Crystal; Space group; Case; Functional; Result
YPtGe2; Immm; -; r²SCAN; magnetic moment per atom 0.00 μB/atom
MgPt2; Fd-3m; (211) surface; r²SCAN; specific surface energy 1.34 J/m2
ThRu2Ge2; I4/mmm; -; rev-vdW-DF2; "ρ_calc 10.57 g/cm³; decomposition energy ΔEd (compound minus competing phases) -38 meV atom⁻¹; electronic density of states at the Fermi level N(EF) 0.51 per eV per atom"
Li5Cu6(P2O7)4; P-1; -; r2SCAN+U; "ρ_calc 3.66 g/cm³; decomposition energy ΔEd (compound minus competing phases) 17 meV atom⁻¹; electronic density of states at the Fermi level N(EF) 0.18 per eV per atom"